Formula, System, Functional, Remark, Calculated bandgap energy [eV]
ordered In0.5Ga0.5O, "nanosheet, double layer, 180° relative rotation, O facing a hollow of the other layer", HSE03, "doubtful: differences from other cells or methods may come from unequal k-meshes, smearings or other settings", 0.50